Computed values

Formula; Case; Theory; Remark; Result
reaction in which aqueous acid, as H3O⁺, hydrolyzes the Ge–N bond of a GeF3-NHGe(OH)3 cluster mimicking an oxidized germanium nitride surface; 3 further explicit waters, etchant at 1 mol/L, associative path; ωB97M-V/SMD//B3LYP-D4; "this method missed its lab check; probably too high, as the hydronium must stay beside the bond"; "electronic energy of INT3 (adduct) relative to the separated reactants -97.0 kJ mol⁻¹; electronic energy of the fourth transition state relative to the separated reactants (Ge-O forms) -88.9 kJ/mol; ΔE_el for separated reactants → Int4 (adduct) -125.6 kJ mol⁻¹; electronic energy of the 5th TS (Ge-N bond breaks) minus the sum of the electronic energies of the isolated reactants -75.9 kJ mol⁻¹; ΔE_elec of the product complex vs. separated reactants -130.7 kJ mol⁻¹"
In-O cleavage reaction in the wet etch of In silicate by aqueous HF2⁻ (model cluster In(OH)2(H2O)-OSi(OH)3); 3 further explicit waters, etchant at 1 mol/L, a path on which the metal first binds the new group; ωB97M-V/SMD//B3LYP-D4; "this method missed its lab check; includes the metal's uptake of water; the metal may hold too few waters; forms with a further bridge, which can be much lower, were left out"; "relative electronic energy of the third intermediate, uncleaved bond and a newly bound group other than H2O on the metal, referenced to the infinitely separated reactants -130.3 kJ mol⁻¹; ΔE_elec of TS4 (In–O cleavage) vs. separated reactants -119.9 kJ mol⁻¹; ΔE_elec of the product complex vs. separated reactants -139.5 kJ mol⁻¹"